Calculated properties

r2SCAN+rVV10 gives Gd1 I6 Ir1 (space group C2) a shortest Ir–I bond length of 2.70 Å and a shortest Gd–I bond length of 3.02 Å.
r2SCAN+U+rVV10 predicts that NiSiF6·6H2O (space group R-3) has a shortest H–O bond length of 0.97 Å, a shortest Si–F bond length of 1.69 Å and a shortest Ni–O bond length of 2.05 Å.
r2SCAN meta-GGA predicts that Ta4 W5 (space group P-3m1) has a closest W–W contact distance of 2.70 Å and a shortest Ta–W bond length of 2.75 Å.
r2SCAN meta-GGA predicts that Cl3 La3 O6 Re1 (space group P63/m) has a shortest Re–O bond length of 1.92 Å, a shortest La–O bond length of 2.44 Å and a shortest La–Cl bond length of 2.97 Å.
r2SCAN+rVV10 predicts that Br8 Cu1 Ga2 Rb1 (space group P-3) has a shortest Ga–Br bond length of 2.34 Å, a shortest Cu–Br bond length of 2.65 Å and a shortest Rb–Br bond length of 3.76 Å.
r2SCAN+U predicts that Ba3Pu2O7 (space group C2/m) has a shortest Pu–O bond length of 2.21 Å and a shortest Ba–O bond length of 2.53 Å.
r2SCAN meta-GGA predicts that As1 Ge2 Rh5 (space group Pbam) has a shortest Rh–Ge bond length of 2.39 Å and a shortest Rh–As bond length of 2.41 Å.
r2SCAN+rVV10 predicts that As1 Au2 Cs1 (space group Cmcm) has a shortest Au–As bond length of 2.44 Å and a shortest Cs–Au bond length of 3.60 Å.